First-principles data

r2SCAN meta-GGA run on Nb5As4 (I4/m), Sc substituting for Nb (12-fold site), 1 in 15 finished: DOS within ~0.4 eV of EF = 0.505 states/eV per atom
HSE06 hybrid DFT run on stannite-type MgCu2SnS4 finished: calculated maximum gap around the Fermi energy = 1.579 eV, calculated HOMO-LUMO energy gap ΔEHL = 1.579 eV; vs measured: band gap = 1.6 eV